{"compound": "CoPt₅", "space_group": "Amm2", "method": "EAM (force field)", "remark": "without LO-TO splitting", "maximum zone-center phonon frequency (no LO-TO splitting) [cm^-1]": 213}
{"compound": "Sr2PtAuIn12", "space_group": "I4/mmm", "method": "HSE06", "lowest Γ-point phonon frequency excluding acoustic modes (imaginary reported as negative) [cm^-1]": 34.82}
{"compound": "Li₂InBS₄", "space_group": "Fmm2", "method": "r2SCAN0", "remark": "doubtful: it includes the strain energy of another functional's geometry", "total energy with respect to the I-4-ordered phase [meV/atom]": 30.93}
{"compound": "RuNi₅", "space_group": "Amm2", "system": "+3.6% equibiaxial strain in (010)", "method": "PBEsol", "first-shell Ni bond distance (max.) [Å]": 2.615, "strain perpendicular to the (010) plane [%]": -2.505}
{"compound": "W7Co6", "space_group": "R-3m", "system": "-2.4% biaxial strain in the (10-10) plane", "method": "HSE06", "near-Fermi-level density of states (DOS, window half-width ≈ 0.4 eV) [states/eV per atom]": 0.468}
{"compound": "MoCo7", "space_group": "P-6m2", "method": "MS-B86bl", "remark": "doubtful", "near-Fermi-level density of states (DOS, window half-width ≈ 0.2 eV) [states/eV per atom]": 0.800, "spin polarisation of the electronic states near the Fermi level [%]": -43.75, "largest atomic spin magnetic moment [μB]": 1.883}
{"compound": "In₂Al₄PSb₅", "space_group": "P3m1", "method": "PET-MAD-S 1.6 (machine-learned potential)", "formation enthalpy [eV/atom]": -0.23}
{"compound": "AuPd3", "space_group": "Cmmm", "method": "RPA@PBEsol", "remark": "doubtful: it includes the strain energy of another functional's geometry", "formation enthalpy [eV/atom]": -0.05}
{"compound": "Sc₆MgZnO₂", "space_group": "Fm-3m", "system": "+1.6% equibiaxial strain in (110)", "method": "rMS-RPBEl", "near-Fermi-level density of states (DOS, window half-width ≈ 0.2 eV) [states/eV per atom]": 0.500}
{"compound": "Fe₅GaPb₂", "space_group": "I4/mmm", "method": "PBEsol", "formation enthalpy [eV/atom]": 0.43}
{"compound": "Sc2CoRh3Sn2", "space_group": "Fmmm", "system": "+1.5% uniaxial strain along [100]", "method": "PBEsol", "volume [Å3/atom]": 15.9}
{"compound": "YMnFeGe2", "space_group": "I-4m2", "method": "r2SCAN", "remark": "doubtful", "element-resolved orbital moment for the most magnetic element [μB]": 0.013}
{"compound": "Cu₂CrBr₆", "space_group": "R3", "method": "rev-vdW-DF2", "formation enthalpy [eV/atom]": -0.68}
{"compound": "Sc3Pd2In4", "space_group": "P-6", "method": "rMS-RPBEl", "near-Fermi-level density of states (DOS, window half-width ≈ 0.2 eV) [states/eV per atom]": 0.341}
{"compound": "K2AuCuSe2", "space_group": "C2/m", "system": "+1.5% biaxial strain in the (010) plane, other dimensions held", "method": "PBEsol+D3", "calculated minimum direct band gap [eV]": 1.522}
{"compound": "Bi₂Te₃O₁₀", "space_group": "C2/c", "system": "-1.5% equibiaxial strain in (001)", "method": "MACE-MPA-0 (machine-learned potential)", "remark": "doubtful: it relaxed to a cell whose proportions differ from the given one's by over 8%", "ΔE vs. the undeformed cell [meV/atom]": 1.368, "direction-averaged in-plane stress σ_ip (positive for tension) [GPa]": -0.859}